Q: What does r²SCAN give for orthorhombic TaNbFe (#46)?
A: The elastic modulus c11 is 316 GPa, the elastic modulus c12 is 149 GPa, the elastic modulus c13 is 148 GPa, the elastic modulus c22 is 267 GPa, the elastic modulus c23 is 152 GPa and the elastic modulus c33 is 268 GPa.

Q: What does r²SCAN give for orthorhombic Li5ReN4 (#59)?
A: The elastic modulus c11 is 140 GPa, the elastic modulus c12 is 50.6 GPa, the elastic modulus c13 is 40.2 GPa, the elastic modulus c22 is 148 GPa, the elastic modulus c23 is 36.0 GPa and the elastic modulus c33 is 145 GPa.